formula; system; functional; remark; result
interstitial O near the Al2O3/Al0.25Ga0.75N(0001) interface; 0.9 Å into the amorphous Al2O3 from interface 1, the Ga face, (0001), of Al0.25Ga0.75N against Al2O3, bonded to 3 Al at charge +1, bonded to 3 Al at charge -2; hybrid DFT (HSE06); one site in one model; "net spin polarization N↑ − N↓ in charge state -1 1 Bohr magnetons; shortest bond length of the O atom, to Al, charge state -1 1.799 Å; IAO atomic charge of O for the defect in charge state -1 -0.72 e; highest Hirshfeld atomic spin density, on O, q = -1 0.55 Bohr magnetons"
P vacancy (V_P) near the heterojunction of pseudomorphic In0.5Ga0.5As with InP(001); depth 5.2 Å in InP from interface 1, 4 In nearest neighbours; hybrid DFT (HSE06); one site in one model; "net spin polarization N↑ − N↓ in charge state 0 1 Bohr magnetons; shortest In-In distance across the vacancy in charge state 0 3.19 Å; highest Hirshfeld atomic spin density, on In, q = 0 0.31 Bohr magnetons"
an In vacancy near the interface of Al2O3 on cation-terminated In0.5Ga0.5As(001); 0.3 Å into the In0.5Ga0.5As from interface 2, the lower cation-terminated (001) face of In0.5Ga0.5As against Al2O3, at a site bonded to 2 As + 3 O; hybrid DFT (HSE06); one site in one model; "net spin polarization N↑ − N↓ in charge state 0 1 Bohr magnetons; shortest As-As distance across the vacancy in charge state 0 2.41 Å; highest Hirshfeld atomic spin density, on As, q = 0 0.57 Bohr magnetons"
N on O's site with added H near the interface of amorphous SiO2 on amorphous InGaZnO4; 1.3 Å into the amorphous InGaZnO4 from interface 1; hybrid DFT (HSE06); "one site in one model; the passivant doesn't stay bonded at the defect; its depth differs with its charge"; "net spin polarization N↑ − N↓ in charge state +1 1 Bohr magnetons; highest Hirshfeld atomic spin density, on N, q = +1 0.81 Bohr magnetons"
V_As–N complex near the interface of Al2O3 with Ga-terminated GaAs(001); depth 1.7 Å in GaAs from interface 1, upper cation-terminated GaAs(001)/Al2O3 interface; hybrid DFT (HSE06); one site in one model; "net spin polarization N↑ − N↓ in charge state -1 1 Bohr magnetons; shortest bond length of the N atom, to Ga, charge state -1 1.925 Å; IAO atomic charge of N for the defect in charge state -1 -0.85 e; highest Hirshfeld atomic spin density, on Ga, q = -1 0.47 Bohr magnetons"
O interstitial near the amorphous HfO2/amorphous InGa3Zn2O8 interface; interface 2, depth 3.4 Å into a-HfO2, CN(Hf) = 2 and CN(O) = 1 for charge +2, CN(Hf) = 3 for charge -2; hybrid DFT (HSE06); "one site in one model; the defect moves or rebonds away from this site; its depth differs with its charge"; "net spin polarization N↑ − N↓ in charge state -1 1 Bohr magnetons; shortest bond length of the O atom, to Hf, charge state -1 2.016 Å; IAO atomic charge of O for the defect in charge state -1 -0.77 e; highest Hirshfeld atomic spin density, on O, q = -1 0.63 Bohr magnetons"
a Ga vacancy near the interface of HfO2 on GaN(0001); 1.6 Å into the GaN from interface 2, the N face, (000-1), of GaN against HfO2, at a site bonded to 4 N; hybrid DFT (HSE06); one site in one model; "net spin polarization N↑ − N↓ in charge state -3 0.00 Bohr magnetons; shortest N-N distance across the vacancy in charge state -3 3.11 Å"
O interstitial near the amorphous ZrO2/amorphous SiO2 interface; 0.8 Å deep in the amorphous ZrO2 measured from interface #1, number of bonds: 2 to O for charge +2 e, 3 to Zr for charge -2 e; hybrid DFT (HSE06); "one site in one model; its depth differs with its charge"; "net spin polarization N↑ − N↓ in charge state -1 1 Bohr magnetons; shortest bond length of the O atom, to Zr, charge state -1 2.101 Å; IAO atomic charge of O for the defect in charge state -1 -0.62 e; highest Hirshfeld atomic spin density, on O, q = -1 0.51 Bohr magnetons"
Zn_Al near the a-Al2O3/a-In3GaZn2O8 interface; 0.3 Å deep in the a-In3GaZn2O8 layer measured from interface 1, bonded to 5 O; hybrid DFT (HSE06); one site in one model; "net spin polarization N↑ − N↓ in charge state -1 0.00 Bohr magnetons; shortest bond length of the Zn atom, to O, charge state -1 1.896 Å; IAO atomic charge of Zn for the defect in charge state -1 1.53 e"
one F atom on a free-standing trigonal-prismatic (1H) WSe2 monolayer with one missing Se in each face at the closest possible spacing; at its landing site; RPBE-D3(0) on r2SCAN+rVV10 geometries; -; net magnetic moment 1 Bohr magnetons
near-interfacial C DB (three back bonds to Si) with added H in model 4 of a stack of SiO2 on {0001}-oriented 4H-SiC; d = 0.9 Å into 4H-SiC, interface 2: SiO2/C-face 4H-SiC(000-1); hybrid DFT (HSE06); one site in one model; net spin polarization N↑ − N↓ in charge state 0 0.00 Bohr magnetons
a P vacancy near the interface of pseudomorphic In0.5Ga0.5P on GaAs(001); 3.5 Å into the In0.5Ga0.5P from interface 1, at a site bonded to 2 Ga + 2 In; hybrid DFT (HSE06); one site in one model; "net spin polarization N↑ − N↓ in charge state -3 0.00 Bohr magnetons; shortest Ga–In separation across the vacancy, charge state -3 2.65 Å"